Calculated properties

1. antipolar orthorhombic (Pbca) Hf0.5Zr0.5O2 with Tm on 18.8% of the cation sites and compensating vacancies on 4.69% of the O sites, stress-free, one quasi-random Hf13Zr13Tm6O61 cell: HSE06 on r2SCAN+rVV10 geometries (remark: not checked against measurements; the polar phase is strongly distorted; a more distorted form of the stress-free antipolar phase is lower) total energy relative to the ferroelectric orthorhombic phase (Pca21) 2.3 meV per formula unit
2. monoclinic (P21/c) Hf0.5Zr0.5O2 with Sc on 3.12% of the cation sites and P on 3.12% of the cation sites, stress-free, one quasi-random Hf15Zr15ScPO64 cell: r2SCAN+rVV10 (remark: not checked against measurements) total energy relative to the ferroelectric orthorhombic phase (Pca21) -28.7 meV per formula unit
3. monoclinic (P21/c) Hf0.5Zr0.5O2 with Ga on 9.38% of the cation sites and V on 9.38% of the cation sites, stress-free, one quasi-random Hf13Zr13Ga3V3O64 cell: HSE06 on r2SCAN+rVV10 geometries (remark: not checked against measurements) total energy relative to the ferroelectric orthorhombic phase (Pca21) -57.3 meV per formula unit
4. Ca-doped m-Hf0.75Zr0.25O2 (P21/c), 3.12 cat% Ca, with 1.56% compensating O vacancies, stress-free, Hf23Zr8CaO63 SQS supercell, one configuration: GGA-PBEsol (remark: not checked against measurements) total energy relative to the ferroelectric orthorhombic phase (Pca21) -51.4 meV per formula unit
5. C-doped monoclinic ZrO2 (P21/c) with C on 3.12% of anion sites and charge-compensating vacancies on 3.12% of O sites, Zr32C2O60 supercell, zero stress: r²SCAN (remark: not checked against measurements) total energy relative to the ferroelectric orthorhombic phase (Pca21) -41.8 meV per formula unit
6. antipolar o-Hf0.5Zr0.5O2 (Pbca) with 3.12% of cation sites occupied by Al and 3.12% by P, stress-free, Hf15Zr15AlPO64 SQS supercell, one configuration: r²SCAN (remark: not checked against measurements) total energy relative to the ferroelectric orthorhombic phase (Pca21) 6.3 meV per formula unit
7. HfO2 + 6.25 at.% Pr (cation basis), orthorhombic Pbca, antipolar, with 1.56% of O sites empty to balance the dopant charge, stress-free, Hf30Pr2O63 SQS supercell, one configuration: LDA (remark: not checked against measurements) total energy relative to the ferroelectric orthorhombic phase (Pca21) -9.0 meV per formula unit
8. antipolar orthorhombic (Pbca) Hf0.25Zr0.75O2 with La on 12.5% of the cation sites and compensating vacancies on 3.12% of the O sites, stress-free, one quasi-random Zr21Hf7La4O62 cell: GGA-PBEsol (remark: not checked against measurements; the polar phase is strongly distorted) total energy relative to the ferroelectric orthorhombic phase (Pca21) 4.7 meV per formula unit
9. non-polar orthorhombic HfO2 (space group Pbcn) co-doped with 3.12 cat.% Ba and 3.12 cat.% Mo, stress-free, Hf30BaMoO64 SQS supercell, one configuration: r2SCAN+rVV10 (remark: not checked against measurements) total energy relative to the ferroelectric orthorhombic phase (Pca21) 32.0 meV per formula unit
10. antipolar o-ZrO2 (Pbca) with 3.12% of cation sites occupied by Sr and 3.12% by W, stress-free, Zr30SrWO64 SQS supercell, one configuration: r²SCAN (remark: not checked against measurements) total energy relative to the ferroelectric orthorhombic phase (Pca21) -10.7 meV per formula unit
11. tetragonal (P42/nmc) phase of Hf0.25Zr0.75O2 doped with Sr on 6.25% of cation sites, with 3.12% of the O sites vacant for charge compensation, stress-free, Zr23Hf7Sr2O62 SQS supercell, one configuration: HSE06 on r2SCAN+rVV10 geometries (remark: the same calculation in r2SCAN+rVV10 missed its lab check; the tetragonal cell is distorted, and is tetragonal only on average; nearer to cubic than to tetragonal) total energy relative to the ferroelectric orthorhombic phase (Pca21) -27.3 meV per formula unit
12. antipolar orthorhombic (Pbca) HfO2 with N on 3.12% of the anion sites and H on 3.12% of the anion sites, stress-free, Hf32O60N2H2 cell: HSE06 on r2SCAN+rVV10 geometries (remark: not checked against measurements) total energy relative to the ferroelectric orthorhombic phase (Pca21) -13.9 meV per formula unit
13. Y/P co-doped tetragonal HfO2 (P42/nmc) with 3.12% Y and 3.12% P on the cation sites, stress-free, Hf30YPO64 SQS supercell, one configuration: r2SCAN+rVV10 (remark: this method missed its lab check) total energy relative to the ferroelectric orthorhombic phase (Pca21) -11.3 meV per formula unit
14. monoclinic P21/c polymorph of HfO2 doped with lanthanum (12.5% of metal sites, each cation plane normal to the polar phase's b axis filled before the adjacent one is started) and compensated by oxygen vacancies (3.12% of oxygen sites), Hf28La4O62 supercell, zero stress: LDA (remark: not checked against measurements) total energy relative to the ferroelectric orthorhombic phase (Pca21) -14.4 meV per formula unit
15. antipolar orthorhombic Hf0.5Zr0.5O2 (Pbca) with 3.12% of the cations replaced by Y and 1.56% of the anions by H, stress-free, Zr16Hf15YO63H SQS supercell, one configuration: GGA-PBEsol (remark: not checked against measurements) total energy relative to the ferroelectric orthorhombic phase (Pca21) -11.2 meV per formula unit
16. monoclinic Hf0.5Zr0.5O2 (P21/c) alloyed with La and W at 12.5% and 6.25% of the metal sites, respectively, stress-free, Hf13Zr13La4W2O64 SQS supercell, one configuration: r²SCAN (remark: not checked against measurements; the monoclinic phase is strongly distorted) total energy relative to the ferroelectric orthorhombic phase (Pca21) -45.1 meV per formula unit
17. tetragonal (P42/nmc) ZrO2 with V on 6.25% of the cation sites and N on 3.12% of the anion sites, stress-free, one quasi-random Zr30V2O62N2 cell: LDA (remark: the same calculation in r2SCAN+rVV10 missed its lab check) total energy relative to the ferroelectric orthorhombic phase (Pca21) -7.7 meV per formula unit
18. Ga/P co-doped tetragonal Hf0.5Zr0.5O2 (P42/nmc) with 6.25% Ga and 6.25% P on the cation sites, stress-free, Hf14Zr14Ga2P2O64 SQS supercell, one configuration: GGA-PBEsol (remark: the same calculation in r2SCAN+rVV10 missed its lab check; the tetragonal cell is distorted, and is tetragonal only on average) total energy relative to the ferroelectric orthorhombic phase (Pca21) -83.7 meV per formula unit
19. antipolar orthorhombic HfO2 (Pbca) with 6.25% of the cations replaced by La and 3.12% of the anions by H, stress-free, Hf30La2O62H2 SQS supercell, one configuration: r2SCAN+rVV10 (remark: not checked against measurements) total energy relative to the ferroelectric orthorhombic phase (Pca21) -12.4 meV per formula unit
20. t-Hf0.5Zr0.5O2 (space group P42/nmc) with 6.25% of the anion sites occupied by S, stress-free, Hf16Zr16O60S4 SQS supercell, one configuration: r²SCAN (remark: the same calculation in r2SCAN+rVV10 missed its lab check; the tetragonal cell is distorted, and is tetragonal only on average) total energy relative to the ferroelectric orthorhombic phase (Pca21) 43.1 meV per formula unit
21. antipolar orthorhombic HfO2 (Pbca) with 3.12% of the cations replaced by La and 1.56% of the anions by H, stress-free, Hf31LaO63H SQS supercell, one configuration: r2SCAN+rVV10 (remark: not checked against measurements) total energy relative to the ferroelectric orthorhombic phase (Pca21) -16.3 meV per formula unit
22. antipolar orthorhombic (Pbca) Hf0.5Zr0.5O2 with Y on 3.12% of the cation sites and P on 3.12% of the cation sites, stress-free, one quasi-random Hf15Zr15YPO64 cell: HSE06 on r2SCAN+rVV10 geometries (remark: not checked against measurements) total energy relative to the ferroelectric orthorhombic phase (Pca21) 4.6 meV per formula unit
23. Ho-doped m-HfO2 (P21/c), 6.25 cat% Ho, with 1.56% compensating O vacancies, stress-free, Hf30Ho2O63 SQS supercell, one configuration: r2SCAN+rVV10 (remark: not checked against measurements) total energy relative to the ferroelectric orthorhombic phase (Pca21) -34.0 meV per formula unit
24. Gd,F-codoped monoclinic HfO2 (P21/c) with Gd on 12.5% of cation sites and F on 6.25% of anion sites, stress-free, Hf28Gd4O60F4 SQS supercell, one configuration: r2SCAN+rVV10 (remark: not checked against measurements) total energy relative to the ferroelectric orthorhombic phase (Pca21) -28.9 meV per formula unit